{"compound": "periodic (001) heterostructure of alternating BaTiO3 and BaZrO3 perovskite layers", "system": "stacking 3/1, all stresses relaxed, Pmc2₁ structure, pc axes, a no longer than b", "method": "DFT (LDA)", "remark": "not checked against measurements", "unit cell parameter a [angstrom]": 4.027, "b [angstrom]": 4.027, "unit cell parameter c [angstrom]": 3.971, "formula unit volume Vfu [Å^3]": 64.38, "avg. ∠M–X–M (X = anion linking MX₆ octahedra) [deg]": 170.9, "largest cell-angle deviation Δθ_max from 90° [deg]": 0.2}
{"compound": "amorphous Si3N4 with 4.3 F and 4.3 NH per nm²", "system": "etch step (*N)2(*NH)SiF + HF(g) + HF(g) → (*N)(*NH)SiF2 + *NH + HF(g) (HF breaking the Si-N back bond (to *N), with a second HF as the proton's relay), at the Si that starts bonded to F at 1.59, N at 1.69, N at 1.80 and N at 1.84 Å, whose 1.80 Å bond breaks, 1.16 nm² cell", "method": "HSE06-D3(BJ)//r2SCAN+rVV10", "remark": "one patch of a glass that a learned potential made; one site of one small amorphous model; the surface is metastable, as it has a lower form", "calculated thin-slab energy gap before the reaction step, taking surface states into account [eV]": 4.96, "vacuum-referenced highest occupied eigenvalue of the slab prior to the step [eV]": -6.93, "lowest unoccupied level of the slab relative to the vacuum level before reaction [eV]": -1.96, "calculated thin-slab band gap including surface states at the transition state [eV]": 5.00}
{"compound": "SiOₓ (amorphous, x = 1.5, cell formula Si44O66)", "system": "reaction Si-O + NH3 → Si-NH2 + H-O of one molecule with one Si-O bond, at one 1.62 Å bond picked as typical, with the attacked Si bonded to 3 O and 1 Si, and the leaving O to 2 Si at an angle of 150° to the bond, in the product", "method": "r2SCAN+rVV10", "remark": "the glass is a bond-switching model; other bonds change too", "Bader effective charge of the Si being attacked [e]": 2.17, "Bader charge on the leaving O atom [e]": -1.42, "partial charge (Bader) on the molecule's N [e]": -1.67, "q_Bader(transferred H) [e]": 0.62}
{"compound": "aqueous-phase reaction of HF2⁻ and NH4⁺ with the silicon cluster model Si(SiH3)2F-SiH3 that breaks the Si–Si bond", "system": "associative route in 1 M pre-associated etchant with 3 extra explicit solvent waters", "method": "ωB97M-V/C-PCM//B3LYP-D4", "remark": "this method missed its lab check", "G(reactant complex) − G(separated reactants) at 25 °C [kJ/mol]": 21.5, "ΔG(separated reactants → intermediate adduct) at 25 °C [kJ/mol]": 23.2, "TS2 free energy relative to the sum of the isolated reactants (Si-Si breaking, transfer of 2 H, T = 25 °C) [kJ/mol]": 95.9, "Gibbs free energy of the product complex relative to the separated reactants at 25 °C [kJ/mol]": -89.1}
{"compound": "the reaction (CH3)3CNH2* → CH3C(CH2)(CH3)NH2* + H* on Mo(110) precovered with 2.3 (EtCp) per nm²", "system": "1.75 nm² cell", "method": "harmonic transition-state theory on optB88-vdW//rev-vdW-DF2", "remark": "the same calculation in rev-vdW-DF2 missed its lab check on clean surfaces' barriers; any barrier to entering the layer is left out; may be too fast, as any rise to the separated fragments isn't counted", "log10 of the reactive uptake coefficient at 300 °C, excluding site blocking by the layer": -4.4}
{"compound": "gas-phase formation of TiH2Cl2 and SiH3Cl from TiHCl3 and SiH4 via ligand exchange", "method": "CCSD(T)//ωB97X-D3(BJ)", "remark": "not checked against measurements; the saddle lies below the separated products; its basis overbinds saddles with such heavy atoms, so the barrier is probably too low", "activation enthalpy ΔH‡ at 298 K for the singlet pathway from isolated reactants [kJ/mol]": 95.7}
{"compound": "amorphous InGaZnO4 of low density (4.75 g/cm³)", "system": "O atom (bonded to 1 In and 3 Zn; 3.67 Å from the defect) at an O vacancy with one H 4.1 Å away (charge +1; as H on metal; the missing O was bonded to 2 Ga and 1 Zn; the metals nearest to the vacant site are Zn at 2.0 Å, Ga at 2.5 Å, Ga at 3.3 Å, In at 3.6 Å and In at 3.7 Å)", "method": "HSE06 on r2SCAN geometries", "remark": "such values missed their lab check; a learned potential made the glass; includes a lasting rearrangement of the glass", "¹⁷O NMR quadrupolar coupling parameter C_Q [MHz]": -3.24}
{"compound": "Si–H bond breaking in the silicon cluster model Si(SiH3)2(OH)–H by the OH⁻ anion and N(CH3)4⁺ cation in aqueous solution", "system": "associative route in 1 M pre-associated etchant with 3 extra explicit solvent waters", "method": "ωB97M-V/C-PCM//B3LYP-D4", "remark": "this method missed its lab check; rough, as its top isn't a saddle", "ΔG‡ at 25 °C (maximum rise in G from the reactants or any prior minimum) [kJ/mol]": 50.4, "common logarithm of the transition-state theory (TST) rate per bond per second with 1 molar pre-associated etchant at 25 °C": 4.0}
{"compound": "LaCl3 in its bulk form", "space_group": "P63/m", "system": "etch reaction LaCl3(s) + 2 CH3OH(g) → LaCl(OCH3)2(g) + 2 HCl(g)", "method": "r2SCAN+rVV10", "overall reaction energy, normalized per atom removed [eV]": 4.53}
{"compound": "splitting of surface-bound N2H4 into surface-bound NH2NH and H on the ruthenium (10-15) surface already carrying 1.8 cyclopentadienyl ligands per square nanometer", "system": "1.69 nm² surface supercell", "method": "optB88-vdW//rev-vdW-DF2", "remark": "the same calculation in rev-vdW-DF2 missed its lab check on clean surfaces' barriers; any barrier to entering the layer is left out", "ETS − E(gas-phase reactant) [eV]": -1.02}
{"compound": "amorphous SiO2 with 4.1 OH per nm²", "system": "reaction (O)2Zr(NMe2)2* + H2O → (O)2Zr(NMe2)(OH)* + HNMe2 (co-reactant's ligand exchange; following O-H* + Zr(NMe2)4 → O-Zr(NMe2)3* + HNMe2 and then O-H* + O-Zr(NMe2)3* → (O)2Zr(NMe2)2* + HNMe2; the grafted Zr is bonded to two O and one OH of the surface), 1.45 nm² cell", "method": "HSE06-D3(BJ)//r2SCAN+rVV10", "remark": "one patch of a glass that a learned potential made", "energy of the slab's lowest unoccupied state relative to the vacuum level after reaction and removal of any gas-phase product [eV]": -1.18}
{"compound": "the aqueous cleavage of the Ge-O bond of Ge(OH)3-OSiH3 (a cluster model of SiGe's oxide) by HF2⁻", "system": "4 further explicit waters, etchant at 1 mol/L, associative path", "method": "LC-ωPBE-D3(BJ)/SMD//B3LYP-D4", "remark": "this method missed its lab check; the change with temperature is unreliable", "log10 of the pseudo-first-order Eyring rate constant per bond in s⁻¹ at 80 °C and 1 mol/L etchant": 4.8}